First-principles data

According to HSE06, Cl<sub>7</sub>La<sub>2</sub>Tl (P1, triclinic) has a magnetic moment of 0.00 μB/atom.
At the r2SCAN level, La<sub>2</sub>MgO<sub>6</sub>Re (P2<sub>1</sub>/c, monoclinic) shows a volume of 12.6 Å³/atom.
At the r2SCAN+U level, CrF<sub>6</sub>LiNa<sub>2</sub> (P2<sub>1</sub>/c, monoclinic) shows a formation energy of -3.12 eV/atom.
At the r2SCAN+rVV10 level, BiSe<sub>2</sub>TeY (R3m, rhombohedral) shows a volume of 30.2 Å³/atom.